Calculations on the AsH(SH) + H channel of gas-phase AsH2(SH) dissociation with PBE0-D3(BJ)//ωB97X-D3(BJ) (remark: not checked against measurements) yield a bond dissociation energy at 0 K of 2.77 eV. With r2SCAN, we obtain for a H–Hf defect pair (H_{i}–Hf_{Al}) in corundum (Al2O3) (charge -2, C1 symmetry, local vibrational mode: the 3rd highest of 3, a bend or wag of H across its bonds to Al and Hf) a share of the mode's kinetic energy (on the defect's H) of 0.92, a share of the mode's kinetic energy (on a nearby O) of 0.03 and an angle of the motion from the c axis (for the defect's H) of 49 degrees. Calculations on wurtzite GaN with 8.33% La on the cation sublattice ((0001)-oriented film at -3% biaxial strain, single Ga44La4N48 special quasirandom structure, monodomain) with r2SCAN+rVV10 (remark: not checked against measurements) yield a piezoelectric constant e33 of 0.53 C/m², a piezoelectric constant e31 of -0.73 C/m², a piezoelectric constant e15 of -0.57 C/m² and a piezoelectric constant e31,f of a clamped film of -0.90 C/m². Calculations on Si0.5Ge0.5(100)-(2×1), with one Cl on each dimer atom with r2SCAN+rVV10 (remark: one random arrangement of the alloy; a thin slab's edges, which may be those of its other face) yield a valence band maximum relative to the vacuum level of -6.26 eV and a conduction band minimum relative to the vacuum level of -5.00 eV. With HSE06 on r2SCAN geometries, we obtain for an O atom (bonded to 4 In; 2.54 Å from the defect) at an O vacancy holding two H (charge +2; as one H on metal and a hydroxyl; the missing O was bonded to 3 In and 1 Zn; nearest metals In at 2.0 Å, In at 2.5 Å, In at 2.6 Å, Zn at 2.6 Å and In at 3.6 Å) in amorphous In-Ga-Zn oxide (In:Ga:Zn = 5:1:3) (remark: such values missed their lab check; a learned potential made the glass) a quadrupole coupling C_Q of ¹⁷O of 3.45 MHz. With rev-vdW-DF2, we obtain for the elementary step CHCHCCH* → C2H2* + CHC* on Si-terminated IrSi(011) (b < a < c setting) a C-C distance in the transition state (breaking bond) of 2.21 Å, a magnitude of the transition state's imaginary frequency (rigid slab) of 300 cm-1, a net Bader charge on the adsorbate in the transition state of -1.62 e and a zero-point correction to the forward barrier of -0.13 eV. Calculations on the reaction Ru(acac)2(CO)2(g) + 8 AlH3(N(CH3)3)(g) → RuAl6(s) + 2 AlH2(acac)(g) + 8 N(CH3)3(g) + 2 CO(g) + 10 H2(g) (acac: acetylacetonate) with ωB97M(2) with measured sublimation enthalpies and rev-vdW-DF2's formation energy of the solid (remark: the same calculation in ωB97M-V missed its lab check) yield a reaction enthalpy at 298 K of -2.02 eV. Calculations on gaseous RhO (name: rhodium monoxide) with r2SCAN-D4//ωB97X-D3(BJ) (remark: not checked against measurements) yield a vertical ionization energy of 8.86 eV, an adiabatic ionization energy of 8.84 eV, a vertical electron affinity of 1.53 eV, an adiabatic electron affinity of 1.53 eV and an anion vertical detachment energy of 1.53 eV. Calculations on an O atom (bonded to 3 Ga; 2.63 Å from the defect) at interstitial H (charge +1; as a hydroxyl; nearest metals Ga at 2.4 Å, Ga at 2.6 Å, In at 2.7 Å, Ga at 2.9 Å and Ga at 3.6 Å) in amorphous In-Ga-O with In:Ga = 1:5 with HSE06 on r2SCAN geometries (remark: such values missed their lab check; a learned potential made the glass) yield a quadrupole coupling C_Q of ¹⁷O of 4.52 MHz. Calculations on a F dopant on a P site in zinc-blende BP (neutral, F relaxed off-center, defect concentration 1 × 10²⁰ cm⁻³) with HSE06 (partly with r2SCAN force constants) + T-matrix and Boltzmann transport (remark: the same calculation in r2SCAN missed its lab check; from a small supercell, whose images affect the defect strongly) yield a mean phonon-defect scattering rate from the force-constant change alone (1.5 THz) of 0.31 ns⁻¹, a mean phonon-defect scattering rate from the force-constant change alone (2 THz) of 1.3 ns⁻¹, a mean phonon-defect scattering rate from the force-constant change alone (3 THz) of 120 ns⁻¹, a mean phonon-defect scattering rate from the force-constant change alone (4 THz) of 43 ns⁻¹, a mean phonon-defect scattering rate from the force-constant change alone (6 THz) of 140 ns⁻¹ and a mean phonon-defect scattering rate from the force-constant change alone (8 THz) of 130 ns⁻¹. Calculations on the ligand transfer F* + SnCl4 → Cl* + SnFCl3, which hands Cl to a top Al atom (originally bonded to 5 F) on 5-coordinate surface site on α-AlF3(01-12) (in-plane supercell area: 1.92 nm2) with RPBE//r2SCAN+rVV10 (remark: r2SCAN+rVV10 missed its lab check on barriers; a higher saddle may lie on the way; no saddle was found; the ligand ends on another atom) yield an overall barrier (largest rise from any state to a later one, desorption included) of 0.71 eV. Calculations on gaseous PO2F⁺ (doublet, cation of: fluorodioxophosphorus) with ωB97X-D3(BJ) yield a Hirshfeld charge on the P atom of 0.94 e, a least positive Hirshfeld charge on one O atom of -0.11 e, a most positive Hirshfeld charge on one O atom of 0.10 e, a Hirshfeld charge on the F atom of 0.07 e, a Hirshfeld spin population on the P atom of 0.03 and a lowest Hirshfeld spin population on one O atom of 0.11. With LC-ωPBE-D3(BJ)/SMD//B3LYP-D4 with no outer waters and a literature proton hydration energy, we obtain for the aqueous half-reaction [Ru(NH3)6]³⁺ + e⁻ ⇌ [Ru(NH3)6]²⁺ (remark: the same calculation in ωB97M-V/SMD missed its lab check; the method's mean absolute error on like measurements is 0.44 V) a standard reduction potential vs SHE of 0.02 V. Calculations on Co at the Σ27 (115)[1-10] symmetric tilt grain boundary in fcc Cu (boundary loaded with 1.0 solute atoms per nm²) with RPBE (remark: the same calculation in r2SCAN missed its lab check; may depend on the cell's size; the solute's site lies off the boundary plane) yield a segregation energy from its most stable site in bulk Cu (negative if bound) (most stable site) of 0.06 eV. Calculations on Pt_3 cluster on the clean TiN(100) surface (best structure from the search, no reaction with the substrate) with r2SCAN+rVV10 (remark: this method missed its lab check) yield a binding energy per atom against isolated adatoms (positive if bound) of 0.62 eV, an energy to detach one atom as an isolated adatom of 1.22 eV, an energy per atom relative to the bulk metal of 1.19 eV and a binding energy per atom against free atoms (positive if bound) of 4.92 eV. With PBEsol ΔSCF on r2SCAN+rVV10 geometries, we obtain for an N atom (bonded to H and 2 C, and to Mo of the surface; donating an H bond to O) of intact adsorbed HNMe2 on Mo(110), with half a layer of O in threefold hollows (2×1) (coverage 0.89 per nm²) (remark: not checked against measurements) a core-level N 1s binding-energy shift (relative to N bonded to H and 2 C in gaseous HNMe2, after adding the adsorbate-free surface's work function) of 0.19 eV. Calculations on the [Co(OH)4]²⁻ anion in water (tetrahedral, quartet) with B3LYP-D4/C-PCM with no outer waters yield a highest harmonic wavenumber of 3804 cm-1. Calculations on W5Si3 (space group I4/mcm, #140) (Si excess of 0.2 at.%) with PBEsol + dilute-defect thermodynamics (remark: the same calculation in r2SCAN missed its lab check on diffusion in compounds) yield an effective activation energy at 300 °C of diffusion by the W vacancy, formation plus migration (in the basal plane) of 4.54 eV and an effective activation energy at 300 °C of diffusion by the Si interstitial, formation plus migration (in the basal plane) of 5.63 eV. With r2SCAN+rVV10, we obtain for a single Ru adatom on a (1×1) Rh bilayer on Ru(0001) (remark: not checked against measurements; the program warned about an electronic state; functionals disagree on its spin; the slab's magnetism may be an artefact; the added element's arrangement is assumed) a hopping diffusion barrier in the easiest direction of 0.187 eV. Calculations on Hf(MeCp)2Me(OMe) adsorbed on α-cristobalite SiO2(101) with 2.4 OSiMe3 and 2.4 OH per nm² (adsorbed as the whole molecule, 0.61 per square nanometre) with ωB97M-V//r2SCAN+rVV10 (remark: not checked against measurements; one of several forms of this termination) yield an adsorption energy (negative if bound) of -0.90 eV. Calculations on a C atom (bonded to 3 H and N; one of 8 alike) of intact adsorbed Zr(NMe2)4 on Si(100)-(2×1) with one OH and one H coadsorbed on each dimer in a non-alternating arrangement along the row (adsorbed at an areal density of 0.85/nm²) with HSE06 ΔSCF on r2SCAN+rVV10 geometries (remark: its lab check passed, but had no case like this; at best metastable, as a reacted form is lower) yield a core-level C 1s binding energy (from the vacuum level of the adsorbate-free surface, calibrated to one measured line) of 289.61 eV. Calculations on Hf0.75Zr0.25O2, polar orthorhombic phase (Pca21) (zero external stress, one special quasi-random Hf24Zr8O64 cell, domain-wall-free switching with interchange of the spacer and polar layers) with HSE06 on r2SCAN+rVV10 geometries (remark: another path to the same state is lower) yield a calculated band gap (at the transition state) of 6.45 eV. Calculations on the sublimation 1/2 Ga2(tBu)4(CH5N2)2(s) → GaC9H23N2(g) (CH5N2 has SMILES CN[NH-]) (molecular solid, P21/c, 4 f.u. per primitive cell) with PBE0-D4//rev-vdW-DF2 (remark: the same calculation in rev-vdW-DF2 missed its lab check on differences between like compounds) yield a static sublimation energy (no vibrations) of 145.5 kJ/mol and a sublimation enthalpy at 298 K (estimated as the static energy minus 2RT) of 140.6 kJ/mol. With r2SCAN+rVV10, we obtain for wurtzite-type ZnO ((0001) thin film, in-plane biaxial strain 0%, homogeneous ferroelectric switching along the path through the planar h-BN-like configuration) a spontaneous polarization (half the charge switched along c) of 85.5 μC/cm², a mean travel of the anions relative to the cations of 1.252 Å and an effective charge of an anion over its travel of -1.99 e. With r2SCAN, we obtain for H_i defect in amorphous In-Ga oxide, cation ratio In:Ga = 2:1 (180-atom supercell, sample 7, E_F at the CBM, referenced to ½H2) (remark: a learned potential made the glass; the activation energy is too high, to judge by measurements) a lowest formation energy plus long-range migration barrier (charge +1) of -0.12 eV. Calculations on gaseous GeBr3I (name: tribromoiodogermane) with ωB97X-D3(BJ) yield a Ge-Br distance (center to ligand) of 2.268 Å, a Ge-I distance of 2.454 Å, a Br-Ge-Br angle of 109 degrees and a Br-Ge-I angle of 110 degrees. With rev-vdW-DF2, we obtain for CHCH2CCCH* → CH2CCCH* + CH* on Rh(211) (remark: not checked against measurements) a reaction energy (each species adsorbed separately) of -0.58 eV. Calculations on the dissociation of adsorbed CH3C(CH)N into adsorbed CH3CCH and N on the Co/Si-terminated CoSi(100) surface with harmonic transition-state theory on RPBE//rev-vdW-DF2 yield a log10 of the forward rate constant in s⁻¹ (200 °C) of -2.4, a log10 of the forward rate constant in s⁻¹ (300 °C) of 0.4, a log10 of the forward rate constant in s⁻¹ (400 °C) of 2.4 and a log10 of the backward rate constant in s⁻¹ (300 °C, per site at unit coverages) of 6.1. With r2SCAN with HSE06 band edges, we obtain for a K dopant on a Ga site in GaAs (dopant-favourable growth limit, (Δμ_K, Δμ_Ga) = (-1.08, -0.71) eV with respect to the elements) (remark: not converged with the cell's size; not checked against measurements) a formation energy with Fermi level at valence band top (charge 0) of 3.86 eV, a formation energy with Fermi level at valence band top (charge -1) of 4.30 eV, a formation energy with Fermi level at valence band top (charge -2) of 5.08 eV and a formation energy with Fermi level in mid gap of 3.62 eV. Calculations on Ta2CrB2 (space group P4/mbm) (r2SCAN structure) with r2SCAN + Boltzmann transport with a constant mean free path (remark: this method missed its lab check; the bands' parts of the mean Hall coefficient nearly cancel, so unequal scattering could change even its sign) yield an apparent carrier density from the size of the mean Hall coefficient at 295 K of 2.02 ×10²² cm⁻³ and a Hall mobility at 295 K per nm of mean free path of 1.07 cm²/(V s). Calculations on one N2 molecule on free-standing graphene with a divacancy whose 4 rim atoms are replaced by O with HSE06-D3(BJ) on r2SCAN+rVV10 geometries (remark: r2SCAN+rVV10 missed its lab check on the few such cases measured; partly strain, at r2SCAN+rVV10's lattice constant) yield an energy relative to the free gas (at the transition state for passing through) of 4.83 eV and a barrier to pass through the sheet from its physisorption well of 4.96 eV. With TASK, we obtain for near-interface V_N, Si3N4 on the polar faces of GaN (interface 2, GaN (000-1) (N face)/amorphous Si3N4, d = 4.0 Å into the Si3N4, site bonded to 3 Si atoms) (remark: one site in one model; not converged with the cell's size; the same calculation in HSE06 missed its lab check) a transition level above valence band of GaN (+3/+1) of 1.32 eV.